Within r2SCAN+D4, Bi2Se2S (No. 166) is found to have a B0 of 31 GPa.

Within r2SCAN, AlCuLiBS4 (No. 7) is found to have a B0 of 78 GPa.

V5TiY6O24 (No. 119) was studied in r2SCAN+U, where its B0 equals 138 GPa.

Within r2SCAN+U, wulfenite (PbMoO4) (I41/a) is found to have a B0 of 76 GPa. Experimentally, it has a bulk modulus of 72 GPa.